Computed values

A Se(O) center in normal spinel magnesium aluminate was studied in DD-RSH-CAM, where its nearest-neighbor Se-O distance (charge state +4) equals 1.78 angstrom, its Se dopant offset from the lattice site at q = +4 equals 1.33 angstrom, its nearest-neighbor Se-O distance (charge state +2) equals 1.88 angstrom, its Se dopant offset from the lattice site at q = +2 equals 0.65 angstrom, its nearest-neighbor Se-Al distance (charge state +1) equals 2.38 angstrom and its Se dopant offset from the lattice site at q = +1 equals 0.57 angstrom.